Computed values

[LDA] Nb8C5N (space group Cmmm), -1.5% biaxial strain in the (010) plane: density of states within about 0.4 eV of the Fermi level = 0.413 states/eV per atom, energy relative to the unstrained cell = 11.97 meV/atom, mean in-plane stress, positive in tension = -10.68 GPa
[PW91] InWO3 (space group Pm-3m, no. 221), optimized from Pm-3m input geometry (remark: doubtful): density of states within about 0.4 eV of the Fermi level = 0.254 states/eV per atom
[optB88-vdW] Nb3W3C2N4 (space group Cm, no. 8), (001) in-plane biaxial strain of +1.5%: density of states within about 0.4 eV of the Fermi level = 0.182 states/eV per atom
[PBE] Hf5N5O2 (space group C2/m, no. 12): density of states within about 0.4 eV of the Fermi level = 0.112 states/eV per atom
[rVV10] InNaS (space group Pma2): density of states within about 0.4 eV of the Fermi level = 0.144 states/eV per atom
[r²SCAN] Ge2Si5C5 (space group Cm, no. 8), pressure: 8 GPa (remark: doubtful: the cells may differ in a second way, such as a distortion that only some of them made, so their differences needn't come from the stated change): density of states within about 0.4 eV of the Fermi level = 0.237 states/eV per atom
[PBEsol] TiV4Si3 (space group I4/mcm, no. 140) (remark: doubtful: the average over energy may be far from the value at the Fermi level itself, and can even change the other way): density of states within about 0.4 eV of the Fermi level = 0.835 states/eV per atom
[r2SCAN+rVV10] AlSb2PTe5 (space group P-3m1), P-3m1 order with 33% unlike pairs: density of states within about 0.4 eV of the Fermi level = 0.366 states/eV per atom
[vdW-DF-C09] Ti3Nb2Al3 (space group P63/mcm, no. 193), (10-10) in-plane biaxial strain of -0.75%: density of states within about 0.4 eV of the Fermi level = 0.863 states/eV per atom
[PBEsol] NbWO4 (space group Pmn21, no. 31): density of states within about 0.4 eV of the Fermi level = 0.416 states/eV per atom
[SCAN] Cr2MnP3 (space group P-3m1, no. 164) (remark: doubtful): density of states within about 0.4 eV of the Fermi level = 0.529 states/eV per atom, spin polarisation near the Fermi level = -0.48 %, largest spin moment on one atom = 2.160 μB
[PBEsol] Mn2AuZn (space group P4/mmm): density of states within about 0.4 eV of the Fermi level = 0.608 states/eV per atom, largest spin moment on one atom = 3.403 μB
[vdW-DF-cx] WMoS2Te2 (space group Pm, no. 6), -1.6% uniaxial strain parallel to [010]: density of states within about 0.4 eV of the Fermi level = 0.330 states/eV per atom
[PBE] Fe5CoTe6 (space group P-3m1): density of states within about 0.4 eV of the Fermi level = 1.002 states/eV per atom, spin polarisation near the Fermi level = -33.57 %, largest spin moment on one atom = 1.870 μB
[r²SCAN] Zr3Ti3C2N4 (space group Cm, no. 8), +3% [010] uniaxial strain, lateral dimensions fixed: density of states within about 0.4 eV of the Fermi level = 0.344 states/eV per atom, energy relative to the unstrained cell = 14.13 meV/atom, uniaxial stress, positive in tension = 13.45 GPa
[revPBE] HfZrN2 (space group P-3m1, no. 164), ordering with P-3m1 symmetry, 25% of pairs unlike: density of states within about 0.4 eV of the Fermi level = 0.270 states/eV per atom, energy relative to the P3m1 order = 0.587 meV/atom
[PBEsol] CoNi2RhAl4 (space group Imma): density of states within about 0.4 eV of the Fermi level = 0.518 states/eV per atom, spin polarisation near the Fermi level = 2.61 %, largest spin moment on one atom = 0.412 μB, energy relative to the Pmmm order = 11.21 meV/atom
[r²SCAN] Mo3ReS8 (space group P-6m2, no. 187), pressure: 1.5 GPa: density of states within about 0.4 eV of the Fermi level = 0.233 states/eV per atom
[PBEsol] Mo7CrN8 (space group Pmm2, no. 25), (001) in-plane biaxial strain of -1.2%: density of states within about 0.4 eV of the Fermi level = 0.453 states/eV per atom, energy relative to the unstrained cell = 7.331 meV/atom, mean in-plane stress, positive in tension = -10.13 GPa
[PBEsol] cubic cobalt diselenide, +1% uniaxial strain parallel to [111]: density of states within about 0.4 eV of the Fermi level = 0.723 states/eV per atom, energy relative to the unstrained cell = 0.839 meV/atom, uniaxial stress, positive in tension = 1.736 GPa
[PBEsol] NbPtS2Se2 (space group Imm2): density of states within about 0.4 eV of the Fermi level = 0.443 states/eV per atom
[r²SCAN] Hf3Zr5N8 (space group P3m1, no. 156): density of states within about 0.4 eV of the Fermi level = 0.246 states/eV per atom
[PBEsol] Nb2ZrSiO8 (space group Pmm2, no. 25), lattice parameters set to Nb2ZrTiO8 values (remark: doubtful): density of states within about 0.4 eV of the Fermi level = 0.451 states/eV per atom
[PBE] MoCu5 (space group P6322, no. 182) (remark: doubtful: the average over energy may be far from the value at the Fermi level itself, and can even change the other way): density of states within about 0.4 eV of the Fermi level = 0.782 states/eV per atom
[PBE] K2La2V3O10 (space group I4/mmm): density of states within about 0.4 eV of the Fermi level = 0.377 states/eV per atom, spin polarisation near the Fermi level = 65.64 %, largest spin moment on one atom = 1.078 μB
[PBE] NbRu3O8 (space group R-3), -2.4% uniaxial strain along [1-100]: density of states within about 0.4 eV of the Fermi level = 0.668 states/eV per atom, energy relative to the unstrained cell = 5.849 meV/atom, uniaxial stress, positive in tension = -7.505 GPa
[LDA] Mo4Se3Te5 (space group Pm), +3% uniaxial strain along [010] (remark: doubtful: the average over energy may be far from the value at the Fermi level itself, and can even change the other way): density of states within about 0.4 eV of the Fermi level = 0.386 states/eV per atom
[PBE] FeB-type zirconium monosilicide: density of states within about 0.4 eV of the Fermi level = 0.324 states/eV per atom
[r²SCAN] WMoPt3Al7 (space group P312, no. 149), (11-20) in-plane biaxial strain of -1.5%: density of states within about 0.4 eV of the Fermi level = 0.389 states/eV per atom, energy relative to the unstrained cell = 6.332 meV/atom, mean in-plane stress, positive in tension = -4.520 GPa
[PBE] AuCuSn2 (space group P3m1, no. 156): density of states within about 0.4 eV of the Fermi level = 0.355 states/eV per atom
[PBE] tungsten (W) (space group I4/mmm, no. 139): density of states within about 0.4 eV of the Fermi level = 0.732 states/eV per atom, highest zone-centre vibration of the computed cell = 219.7 cm⁻¹
[PBEsol] TaMoC2 (space group C2/m, no. 12): density of states within about 0.4 eV of the Fermi level = 0.426 states/eV per atom